compound; symmetry; theory; lowest optical phonon at the zone centre (negative if imaginary) [cm⁻¹]
ZrTaAg; No. 129; PET-OMAD-S (machine-learned potential); 78.73
CoNiCuAl₃; No. 38; MACE-MPA-0 (machine-learned potential); 107.0
SnGe7C4; P3m1; DFT (PBEsol); 40.77
MoTi₈; No. 139; PET-OMat-S (machine-learned potential); -90.00